Computed values

Formula & Space group & Case & Theory & Remark & Result \\
\hline
monoclinic Cs3HSe2O8 & No. 12 & electrons as charge carriers & HSE06+SOC & - & S at carrier concentration 1e+18 cm⁻³ and T = 900 K -551 μV/K; S at carrier concentration 1e+19 cm⁻³ and T = 900 K -354 μV/K; S at carrier concentration 1e+20 cm⁻³ and T = 900 K -170 μV/K \\
tetragonal Cu2InBSe4 & No. 82 & - & r²SCAN+SOC & The undoped crystal's own electrons and holes change the coefficient by 10 μV/K or more up to 10¹⁸ per cm³ at 900 K, and the second set's often at heavier doping and lower temperature too. Those values hang on the gap, and on giving electrons and holes the same relaxation time. r2SCAN usually makes a gap too narrow. HSE06 gives these bands a gap of 1.63 eV & intrinsic conductivity normalised by the relaxation time τ at 600 K 0.00097 ×10¹⁸ per Ω m s; intrinsic conductivity normalised by the relaxation time τ at 900 K 0.036 ×10¹⁸ per Ω m s \\
α-SrCN2 & Pnma & at 300 K & r²SCAN & - & frequency below which phonons contribute 50% of κL in 100 nm grains 79 cm-1; frequency below which phonons contribute 90% of κL in 100 nm grains 152 cm-1 \\
trigonal Sr3Al2MoO9 & No. 164 & p-type transport & r²SCAN+SOC & - & maximum power factor per unit relaxation time (PF/τ) at room temperature 22 ×10¹⁰ W/(m K² s); maximum power factor per unit relaxation time (PF/τ) at 600 K 53 ×10¹⁰ W/(m K² s); maximum power factor per unit relaxation time (PF/τ) at 900 K 71 ×10¹⁰ W/(m K² s) \\